Calculated properties

Task: estimate the DFT (r2SCAN) result for La4Ga6O15 (Ima2).
Answer: lanthanum 5d occupation number per atom 1.1, occupied La 5d band center relative to the valence band maximum -2.54 eV, lanthanum 4f occupation number per atom 0.2, occupied La 4f band center relative to the valence band maximum -1.78 eV, gallium 4s occupation number per atom 0.5 and occupied Ga 4s band center relative to the valence band maximum -5.48 eV